First-principles data

crystal & symmetry & case & method & remark & result \\
\hline
monoclinic MgCdZn$_{4}$O$_{6}$ & Cm & neutral Zn-site vacancy (site 3 of 4), supercell size: 36 atoms & r²SCAN & - & M$_{tot}$ per cell 1.994 Bohr magnetons; maximum atom-resolved spin moment 0.330 Bohr magnetons \\
rhombohedral yttrium orthoaluminate & R3 & neutral Li interstitial defect, supercell size: 40 atoms & GGA-PBEsol & - & M$_{tot}$ per cell 1 Bohr magnetons; maximum atom-resolved spin moment 0.151 Bohr magnetons \\
tetragonal zinc indium selenide & I$\bar{4}$ & neutral In-site vacancy (site 1 of 2), supercell size: 35 atoms & LDA & - & M$_{tot}$ per cell 0.988 Bohr magnetons; maximum atom-resolved spin moment 0.413 Bohr magnetons \\
orthorhombic BST50 & Amm2 & N substituting for O (site 1 of 4), substituted fraction x = 1/18 & GGA-PBEsol & - & M$_{tot}$ per cell 1 Bohr magnetons; maximum atom-resolved spin moment 0.458 Bohr magnetons \\
beta-tin nitride & P6$_{3}$/m & C substituting for N (site 2 of 2), substituted fraction x = 1/16 & GGA-PBEsol & - & M$_{tot}$ per cell 1 Bohr magnetons; maximum atom-resolved spin moment 0.371 Bohr magnetons \\
Al4AsSb3 & Cm & neutral As vacancy, 32-atom cell & HSE & - & M$_{tot}$ per cell 1 Bohr magnetons; maximum atom-resolved spin moment 0.080 Bohr magnetons \\
rhombohedral CdHgSTe & R3m & Bi substituting for Te, substituted fraction x = 1/7 & HSE & doubtful & M$_{tot}$ per cell 1 Bohr magnetons \\
K2PdCl6 & Fm-3m & S substituting for Cl, 16.7% S & GGA-PBE & - & M$_{tot}$ per cell 1 Bohr magnetons; maximum atom-resolved spin moment 0.504 Bohr magnetons \\